RPBE//r²SCAN+rVV10 gives the etch step (*Ge)3Ge(CH3) + HCl(g) → (*Ge)2GeCl(CH3) + *GeH (HCl breaking the Ge-Ge back bond) on mono-H-terminated Ge(111), one H per top-layer Ge (A = 1.25 nm² per surface cell) (remark: r2SCAN+rVV10 missed its lab check on barriers; a lower path may exist) an activation barrier (from the adsorbed state) of 2.04 eV, a transition-state energy (relative to the separated reactants) of 2.07 eV, a reverse barrier of 1.05 eV and an overall barrier (largest rise from any state to a later one) of 2.07 eV.
RPBE//r²SCAN+rVV10 predicts that the reaction CoCp(CO)2 → Co(C5H5)(CO)* + CO (neutral ligand's displacement) on hydroxylated α-cristobalite SiO2(101) with 4.9 single silanols per nm² (lateral cell area of 1.63 nm²) (remark: not checked against measurements) has an activation barrier (from the adsorbed state) of 2.12 eV, a transition-state energy (relative to the separated reactants) of 2.16 eV, a reverse barrier (from the adsorbed products) of -0.01 eV and an overall barrier (largest rise from any state to a later one, desorption included) of 2.21 eV.
ωB97M-V//r²SCAN+rVV10 gives the ligand transfer F* + Si(CH3)3(OCH3) → OCH3* + SiF(CH3)3, which hands OCH3 to a top Al atom (originally bonded to 3 O and 3 F) on fluorinated α-Al2O3(0001), with 15.3 F per nm² (1.37 nm² cell) (remark: r2SCAN+rVV10 missed its lab check on barriers; a surface atom is also pulled from its site) an activation barrier (from the adsorbed state) of 2.45 eV, a transition-state energy (relative to the separated reactants) of 2.00 eV and a reverse barrier (from the adsorbed products) of 0.72 eV.
r²SCAN+rVV10 predicts that the reaction Ge2H6(g) → Ge2H5* + H* (dissociative adsorption) at neighbouring atoms of two dimers in one row (bare Ge and bare Ge) on clean (001) surface of silicon with 2×1 periodicity (lateral cell area of 2.36 nm²) (remark: this method missed its lab check on barriers) has an activation barrier (from the adsorbed state) of 0.34 eV.
PBE0-D3(BJ) on r²SCAN+rVV10 geometries predicts that the reaction Si-O + HBr → Si-Br + H-O of one molecule with one Si-O bond in amorphous HfSiO4 (at one 1.61 Å bond picked for a low transition state, with the attacked Si bonded to 4 O, and the leaving O to 1 Si and 1 Hf at an angle of 109° to the bond) (remark: barely checked against measurements; a learned potential made the glass; other bonds change too; probably about 0.2 eV too low, to judge by coupled cluster on molecules; the search is unsure in glasses with a metal; the molecule is no longer intact at the start; the attacked bond doesn't fully break; a higher saddle may lie on the way) has an activation barrier (from the molecule's lowest state beside the bond) of 0.57 eV.
r²SCAN+rVV10 predicts that the reaction AsH3(g) → AsH2* + H* (dissociative adsorption; AsH2 goes to the Ga atom and H to the Sb atom) at two bonded surface atoms (bare Ga and bare Sb) on clean (110)-oriented GaSb surface (lateral cell area of 1.58 nm²) (remark: this method missed its lab check on barriers) has an activation barrier (from the adsorbed state) of 1.07 eV, a transition-state energy (relative to the separated reactants) of 0.43 eV and a reverse barrier of 0.67 eV.
rev-vdW-DF2//r²SCAN+rVV10 predicts that the reaction Cl* + AlMe2* → AlMe2Cl (ligand's removal by a reducing agent's fragment; following AlMe2Cl → AlMe2* + Cl*; the grafted Al is bonded to four Ta of the surface) on clean tantalum (110) surface (lateral cell area of 1.23 nm²) (remark: not checked against measurements; no saddle was found; the starting surface has a lower form) has an activation barrier of 2.73 eV.
rev-vdW-DF2//r²SCAN+rVV10 gives the reaction GeH4 → GeH3* + H* (dissociative adsorption) on clean aluminum (111) surface (lateral cell area of 1.10 nm²) (remark: r2SCAN+rVV10 missed its lab check on barriers) an activation barrier (from the adsorbed state) of 0.65 eV, a transition-state energy (relative to the separated reactants) of 0.44 eV, a reverse barrier of 0.56 eV and an overall barrier (largest rise from any state to a later one) of 0.65 eV.
RPBE//r²SCAN+rVV10 predicts that the reaction SiH4(g) → SiH3* + H* (dissociative adsorption; SiH3 goes to the In atom and H to the N atom) at two top atoms that face each other across a trough (bare In and bare N) on clean (10-10)-oriented InN surface (lateral cell area of 1.61 nm²) (remark: r2SCAN+rVV10 missed its lab check on barriers; a lower path may exist) has an activation barrier (from the adsorbed state) of 0.52 eV, a transition-state energy (relative to the separated reactants) of 0.59 eV and an overall barrier (largest rise from any state to a later one) of 0.59 eV.
RPBE//r²SCAN+rVV10 predicts that the etch step (*Si)3Si(CH3) + HF(g) + HF(g) → (*Si)3SiF + CH4(g) + HF(g) (HF replacing CH3, with a second HF as the proton's relay) on Si(111) surface with each topmost Si atom capped by a single CH3 (1.15 nm² slab model) (remark: r2SCAN+rVV10 missed its lab check on barriers; a lower path may exist) has an activation barrier (from the adsorbed state) of 2.57 eV, a transition-state energy (relative to the separated reactants) of 2.39 eV and a reverse barrier (from the adsorbed products) of 4.04 eV.
HSE06-D3(BJ)//r²SCAN+rVV10 gives the etch step Br2(g) → Br (on 1 O) + Br (on 2 Zr), with the surface's O-Zr and Zr-O formed, and O-Zr and Zr-O parted (Br2 breaking its Br-Br bond) on m-ZrO2(001), clean surface (A = 1.07 nm² per surface cell) (remark: not checked against measurements; a higher saddle may lie on the way; the saddle covers only a later part of the step; the saddle may be that of another motion; the surface is metastable, as it has a lower form) an activation barrier (from the start of the path) of 0.33 eV and a transition-state energy (relative to the separated reactants) of -1.60 eV.
HSE06-D3(BJ)//r²SCAN+rVV10 predicts that the reaction Si2H6(g) → SiH3* + SiH3* (dissociative adsorption; SiH3 goes to the In atom and SiH3 to the Sb atom) at two bonded surface atoms (bare In and bare Sb) on clean InSb(110) (1.80 nm² cell) (remark: r2SCAN+rVV10 missed its lab check on barriers) has an activation barrier (from the adsorbed state) of 1.64 eV, a transition-state energy (relative to the separated reactants) of 0.90 eV, a reverse barrier of 1.86 eV and an overall barrier (largest rise from any state to a later one) of 1.64 eV.
RPBE//r²SCAN+rVV10 gives the reaction O-Co(C5H5)* + H2O → O-Co(OH)* + CpH (co-reactant's ligand exchange; following O-H* + CoCp2 → O-Co(C5H5)* + CpH; the grafted Co is bonded to two O of the surface) on hydroxylated monoclinic HfO2(-111), with 2.3 terminal OH and 2.3 bridging OH per nm² (1.31 nm² cell) (remark: r2SCAN+rVV10 missed its lab check on barriers; a spin crossing wasn't calculated; the barrier may be largely the molecule's release from another site) an activation barrier (from the adsorbed state) of 1.12 eV, a transition-state energy (relative to the separated reactants) of 0.45 eV, a reverse barrier (from the adsorbed products) of 0.69 eV and an overall barrier (largest rise from any state to a later one, desorption included) of 1.12 eV.
RPBE//r²SCAN+rVV10 predicts that the reaction GeH4(g) + H* → GeH3* + H2(g) (exchange with a surface group; the molecule's H atom bonds to the surface group's H atom, and the rest of the molecule stays on the surface) at a surface Ga atom on hydrogen-covered GaN(0001) (three out of four top-layer atoms carry H, 1.05 nm² simulation cell) (remark: not checked against measurements) has an activation barrier (from the adsorbed state) of 1.08 eV, a transition-state energy (relative to the separated reactants) of 1.02 eV and a reverse barrier (from the adsorbed products) of 0.80 eV.
HSE06-D3(BJ)//r²SCAN+rVV10 predicts that the reaction H2S → SH* + H* (dissociative adsorption) on bare rutile TiO2(110) (lateral cell area of 1.15 nm²) (remark: r2SCAN+rVV10 missed its lab check on barriers; sensitive to the slab's thickness) has an activation barrier (from the adsorbed state) of 0.14 eV, a transition-state energy (relative to the separated reactants) of -0.75 eV and a reverse barrier of 0.39 eV.
HSE06-D3(BJ)//r²SCAN+rVV10 gives the reaction O-H* + O-Ta(NMe2)4* → (O)2Ta(NMe2)3* + HNMe2 (later ligand exchange; following O-H* + Ta(NMe2)5 → O-Ta(NMe2)4* + HNMe2; the grafted Ta is bonded to one O and one OH of the surface) on amorphous Ta2O5 with 4.7 OH per nm² (1.27 nm² cell) (remark: r2SCAN+rVV10 missed its lab check on barriers; one patch of a glass that a learned potential made) an activation barrier (from the start of the path) of 0.01 eV, a reverse barrier (from the adsorbed products) of 0.91 eV and an overall barrier (largest rise from any state to a later one, desorption included) of 1.01 eV.